Compound & Symmetry & Case & Functional & Remark & Result \\
\hline
VRu$_{3}$ & - & (111)-oriented slab, ~9 Å thick & HSE06 & - & electronic DOS in a window of about ±0.2 eV centered on the Fermi energy 0.706 states/eV per atom \\
Mg$_{2}$CoSn & P6$_{3}$/mmc & - & GGA-PBEsol & - & electronic DOS in a window of about ±0.2 eV centered on the Fermi energy 0.569 states/eV per atom; Hill-averaged shear modulus G$_{H}$ 44.81 GPa; Young's modulus E in the Hill approximation 113.3 GPa; elastic tensor component C$_{11}$ 161.8 GPa; elastic tensor component C$_{12}$ 85.52 GPa; elastic tensor component C$_{13}$ 36.39 GPa \\
HfZrAsP(11-20) & P-3m1 & 7.4 Å thick film & GGA-PBEsol & - & electronic DOS in a window of about ±0.2 eV centered on the Fermi energy 0.593 states/eV per atom \\
SnGe & P6$_{3}$/mmc & - & r2SCAN+SOC & - & electronic DOS in a window of about ±0.2 eV centered on the Fermi energy 0.021 states/eV per atom \\
cobalt diselenide & - & (100)-oriented slab, ~9 Å thick & HSE06 & - & electronic DOS in a window of about ±0.2 eV centered on the Fermi energy 0.452 states/eV per atom \\
Sc$_{5}$Ru$_{4}$Pt(101) & P4/mmm & 9.4 Å thick film & HSEsol & - & electronic DOS in a window of about ±0.2 eV centered on the Fermi energy 0.574 states/eV per atom \\
AuNiSb(110) & F-43m & 8.5 Å thick film & MS-B86bl & - & electronic DOS in a window of about ±0.2 eV centered on the Fermi energy 0.551 states/eV per atom \\
CaNiSb$_{2}$(100) & P4/nmm & 8.6 Å thick film & HSE06 & doubtful & electronic DOS in a window of about ±0.2 eV centered on the Fermi energy 0.217 states/eV per atom \\
BaAgCuSb$_{2}$(100) & P4/nmm & 9.4 Å thick film & HISS & - & electronic DOS in a window of about ±0.2 eV centered on the Fermi energy 0.380 states/eV per atom \\
CoNiCu4 & Cm & - & HSE06 & - & electronic DOS in a window of about ±0.2 eV centered on the Fermi energy 0.215 states/eV per atom; spin polarization near the Fermi level 5.60 %; largest on-site spin moment 2.185 μ_B \\
HfCo6Zn5 & Cmmm & (010) surface, 6.1 Å film & GGA-PBEsol & - & electronic DOS in a window of about ±0.2 eV centered on the Fermi energy 1.271 states/eV per atom; spin polarization near the Fermi level -62.61 %; largest on-site spin moment 0.757 μ_B \\
BaSr$_{2}$Zn & - & (110)-oriented slab, roughly 8 angstroms thick, using the ordered phase's crystallographic axes, outermost barium atoms replaced by potassium & HSE12s+SOC & - & electronic DOS in a window of about ±0.2 eV centered on the Fermi energy 1.018 states/eV per atom \\